Calculated properties

An O vacancy with added H and F (charge +2; 1.5 Å into the amorphous Al2O3 from the interface; nearest its centre are F at 1.2 Å, Al at 1.4 Å and O at 1.7 Å) in a stack of bilayer of a-Al2O3 on top of a-In3GaZn2O8 was studied in PBEsol on HSE06 geometries (remark: atoms' shifts narrowly missed their lab check; one small model of the interface; includes a wider rearrangement of the stack), where its defect-induced Al 2p BE shift in the initial-state approximation (one atom, 3.8 Å from the defect center) equals 0.68 eV, its defect-induced Al 2p BE shift in the initial-state approximation (one atom, 4.0 Å from the defect center) equals 0.93 eV, its defect-induced O 1s BE shift in the initial-state approximation (one atom, 4.0 Å from the defect center) equals 0.53 eV, its defect-induced O 1s BE shift in the initial-state approximation (one atom, 4.3 Å from the defect center) equals 0.14 eV, its defect-induced O 1s BE shift in the initial-state approximation (one atom, 4.4 Å from the defect center) equals 0.77 eV and its defect-induced Al 2p BE shift in the initial-state approximation (one atom, 4.6 Å from the defect center) equals 0.88 eV.
P on In's site (charge 0; 0.4 Å into the InP from the interface; nearest its centre are P at 0.0 Å, O at 1.5 Å and O at 1.7 Å) in a stack of In-terminated InP(001)/Al2O3 heterostructure was studied in PBEsol on HSE06 geometries (remark: atoms' shifts narrowly missed their lab check; one small model of the interface; this charge may be bound only by the small cell), where its defect-induced Al 2p BE shift in the initial-state approximation (one atom, 3.8 Å from the defect center) equals -0.32 eV, its defect-induced In 3d BE shift in the initial-state approximation (one atom, 3.9 Å from the defect center) equals -0.02 eV, its defect-induced O 1s BE shift in the initial-state approximation (one atom, 3.9 Å from the defect center) equals -0.06 eV and its defect-induced In 3d BE shift in the initial-state approximation (one atom, 4.1 Å from the defect center) equals -0.04 eV.
Within PBEsol on r2SCAN geometries, C on O's site (0.9 Å outside the electrode's outer plane; nearest its centre are C at 0.0 Å, Al at 1.9 Å and Mo at 2.0 Å) in a stack of amorphous Al2O3 between Mo(110) electrodes with 6.2 more O per nm² (remark: atoms' shifts narrowly missed their lab check; one small model of the interface; the stack has a lower, rebuilt form; includes a wider rearrangement of the stack; atoms move off their sites) is found to have a defect-induced Al 2p BE shift in the initial-state approximation (one atom, 1.9 Å from the defect center) of -0.99 eV, a defect-induced Mo 3d XPS binding energy shift in the initial-state approximation for the one atom of the lower-valued of 2 types located 2.0 Å from the center of the defect of -0.27 eV, a defect-induced Mo 3d BE shift without final-state effects (one atom 2.0 Å from the defect center, higher signed value of the 2 site types there) of -0.20 eV, a defect-induced Mo 3d XPS binding energy shift in the initial-state approximation for the one atom of the lower-valued of 2 types located 2.3 Å from the center of the defect of -0.39 eV, a defect-induced Mo 3d BE shift without final-state effects (one atom 2.3 Å from the defect center, higher signed value of the 2 site types there) of 0.18 eV and a defect-induced O 1s XPS binding energy shift in the initial-state approximation for the one atom of the lower-valued of 2 types located 3.0 Å from the center of the defect of -0.21 eV.